First-principles data

DFT (r2SCAN) gives NpCm2O6 (P-3m1) a closest Np–O contact distance of 1.95 Å and a Cm–O nearest-neighbor distance of 2.34 Å.